DFT results

With DD-PBE0 on HSE06 geometries, we obtain for Ru_Zr in monoclinic ZrO2 (charge -3, spin 1/2, about C1 symmetry, nucleus: Zr with 7 O at 1.98 to 2.30 Å, 3.65 Å from the atom with the most spin) (remark: not checked against measurements; this charge is never the stable one; the sign means little, as η is near 1) a quadrupole coupling eQVzz/h of ⁹¹Zr of -35.0 MHz.